Computed values

gas-phase dissociation ZnH(SMe)⁻ → ZnH⁻ + SMe | ωB97M-V//ωB97X-D3(BJ) (remark: not checked against measurements) | dissociation energy (T = 0 K) 2.63 eV
gas-phase dissociation NEt2⁺ (rearranged) → CH3CHNCH2CH3⁺ + H, parent molecule: diethylaminyl radical | ωB97M-V//ωB97X-D3(BJ) (remark: not checked against measurements) | dissociation energy (T = 0 K) 4.72 eV